{"formula": "triclinic MnVSn2Se8", "sg": "P-1, #2", "xc": "HSE06", "remark": "not the ground state; doubtful: it includes the strain energy of another functional's geometry", "energy of mixing from MnSnSe4 and VSnSe4 in the C2/m structure [meV/atom]": 1.984}